Formula, Space group, System, Method, Result
ilmenite-type TlSbO3, "R-3, No. 148", F_O, the study of a defect in HSE06 (with r²SCAN+rVV10's lattice and size correction), defect acceptor charge transition level (CTL) relative to EV from the HSE06 hybrid functional 2.23 eV; HSE06-calculated depth ΔE of the deepest defect level from the closer of Ec and Ev 1.09 eV; HSE06 dopant donor ionization energy EC − ED 1.09 eV
monoclinic CsSmW2O8, "C2/c, No. 15", "V_O⁰, O-rich growth conditions", r2SCAN, formation energy 5.49 eV